First-principles data

r²SCAN gives Cd$_3$SSe$_2$ in R3, rhombohedral a conduction-band effective mass of 0.11 m0.
r2SCAN+rVV10 predicts that Zn$_2$HfSnO$_6$ in R3, rhombohedral (at 4 GPa) has a conduction-band effective mass of 0.32 m0.
PBE gives Sn2GeSiO8 in C2/m a conduction-band effective mass of 0.21 m0.
PBEsol predicts that LaLuIn$_2$O$_6$ in R32, rhombohedral has a conduction-band effective mass of 0.39 m0.
LDA gives a sheet of Ge2PBr (-1.2% uniaxial strain along a shortest lattice vector) a conduction-band effective mass of 0.46 m0.
rev-vdW-DF2 gives Mg$_2$Pb$_3$S$_4$Se in Imm2, orthorhombic (+2% biaxial strain in the (001) plane) a conduction-band effective mass of 0.24 m0.
PBEsol+D3(BJ) predicts that ordered CdI$_{1.5}$Cl$_{0.5}$ in R-3m, rhombohedral (-0.8% biaxial strain in the (0001) plane) has a conduction-band effective mass of 0.43 m0.
TPSS gives silica in P6$_2$22, hexagonal (at 10 GPa) a conduction-band effective mass of 0.53 m0. Experimentally, SiO2 (amorphous) has an electron mass of 0.5 m_e (film, tunnelling effective mass, thermally grown thin oxide, Fowler-Nordheim tunnelling).